Simulation summary

* (0001) surface of hexagonal (P-3m1) La2O3, bare, lowest termination found: r2SCAN+rVV10 (remark: not checked against measurements) excess surface energy 0.97 J m-2
* (011) surface of Pbcn HfO<sub>2</sub>, with water at a chemical potential of -1.5 eV from a free molecule's energy at 0 K, lowest termination found: r2SCAN+rVV10 (remark: this method missed its lab check) excess surface energy 1.76 J m-2